First-principles data

TaVO5 [Pmn21], temperature: 300
functional: Boltzmann equation in PET-MAD, on a structure that the potential relaxed and DFT didn't
mean phonon thermal conductivity κ<sub>ph</sub> at 300 K from the Peierls-Boltzmann equation with a learned interatomic potential: 4.35 W/(m·K)
lattice thermal conductivity along the most conductive direction at 300 K from the Boltzmann transport equation with a machine-learned potential: 5.73 W/(m·K)
lattice contribution to the thermal conductivity at 300 K, minimized over direction (Boltzmann equation, ML interatomic potential): 2.15 W/(m·K)
highest-to-lowest directional ratio of lattice thermal conductivity κ<sub>l</sub> at 300 K obtained by solving the BTE with a machine learning potential (MLP): 2.66
κ<sub>L</sub>,avg (300 K, isotopically pure, BTE, MLIP): 4.36 W/(m·K)
average phonon linewidth as a percentage of frequency at 300 K from a BTE calculation with a machine learning potential (MLP): 4.39 %